First-principles data

We ran MACE-MPA-0 (machine-learned potential) on the (100) surface of UPd2Ge2 [I4/mmm] (4.1 Å film) (remark: not the ground state) and found that its γ_surf is 1.29 J m-2.
When a (001)-oriented Pb2SO4F2 surface [C2/c] (16.4 Å film) is calculated with LDA, the electron affinity is 2.23 eV.
When a (11-20)-oriented KCdBiCl6 surface [P312] (10.4 Å film) is calculated with GGA-PBEsol, the γ_surf is 0.21 J m-2.
We ran optB86b-vdW on an iodine-on-bromine substitution (I_Br) in ThBrCl [P21/m] (1 in 8) and found that its average DOS within approximately ±0.4 eV of the Fermi level is 0.480 states/eV per atom.
When a gallium-on-zinc substitution (Ga_Zn) in Sr3Pt7Zn2 [C2/m] (1 in 6) is calculated with r²SCAN, the average DOS within approximately ±0.4 eV of the Fermi level is 0.425 states/eV per atom.
When the (10-10) surface of ScPd4Ga2Al [R-3m] (5.1 Å film) is calculated with HSE (remark: doubtful: it includes the strain energy of another functional's geometry), the γ_surf is 1.28 J m-2.
When ZrFePd4 [F-43m] is calculated with LAK, the net magnetization is 0.54 μ_B/atom.
When a (110)-oriented Ba2CaTeO6 surface [Fm-3m] (11.8 Å film) is calculated with MS0, the electron affinity is 2.50 eV.
We ran r²SCAN on Hf2RuSi2 [C2/m] and found that its average DOS within approximately ±0.2 eV of the Fermi level is 0.388 states/eV per atom.
When a (110)-oriented Sr2Ir surface [Fm-3m] (7.6 Å film) is calculated with r²SCAN, the E_vac − EF is 2.79 eV.
We ran DD-r²SCANH on a fluorine-on-oxygen substitution (F_O) (site 2 of 2) in LaYCu2O4 [P-3m1] (1 in 16) and found that its calculated largest energy gap near the Fermi level is 2.529 eV, its calculated gap between the highest occupied and lowest unoccupied levels is 0.828 eV, its M_tot per cell is 1 μB and its largest atomic spin magnetic moment is 0.239 μB.
When a manganese-on-tantalum substitution (Mn_Ta) in TaIrSi [Pnma] (1 in 8) is calculated with TM (remark: doubtful: it includes the strain energy of another functional's geometry), the substitution energy E_sub is 1.50 eV.